GdTlSe2 (space group R-3m) by PBEsol+SOC (remark: doubtful) → maximum atom-resolved spin moment 6.724 Bohr magnetons, maximum on-site orbital magnetic moment (absolute value) 0.055 Bohr magnetons
TlFeBr3 (space group Pnma), (001) surface, 7.5 Å film by DFT-HSE06 → maximum atom-resolved spin moment 3.679 Bohr magnetons
Mg4Zn12S4Te11I (space group Cm) by PBEsol+D3 (remark: doubtful) → maximum atom-resolved spin moment 0.056 Bohr magnetons
RuInI6 (space group C2), isolated sheet, thickness 1 layer by N12-SX → maximum atom-resolved spin moment 0.836 Bohr magnetons
TlCoCl3 (space group P63/mmc) by DFT-r2SCAN → maximum atom-resolved spin moment 2.616 Bohr magnetons
Fe6Co (space group I4/mmm), (101) surface, 8.3 Å film by DFT-PBEsol → maximum atom-resolved spin moment 2.948 Bohr magnetons
(001) VOF surface (space group Pnma), 10.3 Å thick film by HISS → maximum atom-resolved spin moment 1.722 Bohr magnetons
(100) VBiO3 surface (space group Pnma), 11.2 Å thick film by LDA+U → maximum atom-resolved spin moment 1.857 Bohr magnetons
(100) HfCrN surface (space group P4/nmm), 4.6 Å thick film by DFT-HSE06 (remark: doubtful) → maximum atom-resolved spin moment 3.520 Bohr magnetons
(100) β-BiFeO3 surface, 5.5 Å thick film by DFT-PBEsol (remark: not the ground state; doubtful: the result may have an error that comes from the set-up or the analysis) → maximum atom-resolved spin moment 2.861 Bohr magnetons
(100) Co6Pd surface (space group I4/mmm), 5.1 Å thick film by DFT-r2SCAN → maximum atom-resolved spin moment 2.111 Bohr magnetons
(10-10) NiPbF6 surface (space group R-3), 4.5 Å thick film by DFT-PBEsol → maximum atom-resolved spin moment 1.646 Bohr magnetons
AgCo2NiF8, slab cut parallel to the (010) plane, about 10 Å thick, orientation given in the ordered crystal's axes, with bromine in place of the outermost fluorine by HISS → maximum atom-resolved spin moment 2.847 Bohr magnetons
Ba2ScBiO6 (space group R-3), Li_i^{0}, supercell size: 30 atoms by DFT-r2SCAN → maximum atom-resolved spin moment 0.183 Bohr magnetons
ScBi2S4Br (space group C2/m), neutral Bi vacancy, 48-atom cell by DD-r2SCANH (remark: doubtful: differences from other cells or methods may come from unequal k-meshes, smearings or other settings) → maximum atom-resolved spin moment 0.353 Bohr magnetons
(101) FeBi2 surface (space group I4/mcm), 10.9 Å thick film by DFT-PBEsol (remark: doubtful: the result may have an error that comes from the set-up or the analysis) → maximum atom-resolved spin moment 2.497 Bohr magnetons
PdSi15O32 (space group P1) by r2SCAN+D3(BJ)-ATM → maximum atom-resolved spin moment 0.762 Bohr magnetons
HgB24P10As10Sb5 (space group C2) by SOGGA (remark: doubtful: the moment doesn't fit the electron count, so bands are partly filled on this k-mesh) → maximum atom-resolved spin moment 0.058 Bohr magnetons
(100) LaCoNiP2 surface (space group I-4m2), 5.7 Å thick film by BEEF-vdW (remark: doubtful) → maximum atom-resolved spin moment 0.000 Bohr magnetons
MnPd2O6 (space group P-31m) by HSE12 → maximum atom-resolved spin moment 2.878 Bohr magnetons
Cs2CrHg2Br4 (space group I4/mmm) by TASK → maximum atom-resolved spin moment 3.914 Bohr magnetons
MnPdAu4Ni6 (space group Pmm2) by DFT-PBEsol → maximum atom-resolved spin moment 3.350 Bohr magnetons
NaMnCl3 (space group R-3) by r2SCAN+rVV10 → maximum atom-resolved spin moment 4.562 Bohr magnetons
MgCd7O8 (space group P3m1), Cu_Cd (site 2 of 3), sublattice concentration 1/21 by HSE12s → maximum atom-resolved spin moment 0.848 Bohr magnetons
K4IrO4 (space group C2/m), N substituting for O, 1 in 16 by DFT-PBEsol (remark: doubtful: two programs disagree under PBEsol) → maximum atom-resolved spin moment 1.273 Bohr magnetons
(110) VAlO3 surface (space group P21/m), 10.4 Å thick film by DFT-PBEsol (remark: not the ground state) → maximum atom-resolved spin moment 1.698 Bohr magnetons
Cs2LiAlCl6 (space group Fm-3m), Cd substituting for Al, 1 in 4 by mBEEF → maximum atom-resolved spin moment 0.039 Bohr magnetons
(001) MnSe2O5 surface (space group C2/c), 10.2 Å thick film by r2SCAN+rVV10 → maximum atom-resolved spin moment 4.399 Bohr magnetons
Mn2Sb2O7 (space group Fd-3m) by DFT-r2SCAN (remark: not the ground state) → maximum atom-resolved spin moment 4.469 Bohr magnetons
CaB2S4 (space group Cc), B_S^{0} (site 2 of 4), supercell size: 42 atoms by DSH (remark: doubtful: the result may have an error that comes from the set-up or the analysis) → maximum atom-resolved spin moment 0.225 Bohr magnetons
SrNi2F6 (space group P-31m), (11-20) surface, 10.4 Å film by optPBE-vdW → maximum atom-resolved spin moment 1.684 Bohr magnetons
(100) Ba2CrO3F surface (space group P4/nmm), 9.8 Å thick film by WC → maximum atom-resolved spin moment 2.799 Bohr magnetons